Calculated properties

an O vacancy near the interface of HfO2 on GaN(0001), 2.1 Å into the amorphous HfO2 from interface 2, the N face, (000-1), of GaN against HfO2, at a site bonded to 3 Hf by HISS (remark: one site in one model; shallow levels aren't counted; a lower structure may be missing) → thermodynamically stable charge state for E_F at the GaN valence band maximum 2 e, q(E_F = E_CBM), GaN 0.00 e